## Lu2ZnNi2 (Immm, #71)
DFT (PBEsol) results
Debye temperature from elastic wave velocities: 264.9 K

## MgZrIrRh (P-42m, #111)
hybrid DFT (HSE06) results
volume: 16 A^3/atom